Computed values

| Formula | Case | Functional | Remark | Solute binding energy at the most stable site relative to a substitutional site in bulk HfO₂, negative if bound [eV] |
|---|---|---|---|---|
| Si substituting for Hf at the (011) twin boundary in monoclinic HfO2 | charge 0, one solute atom per 1.13 nm² | DD-PBE0 | not checked against measurements | -2.11 |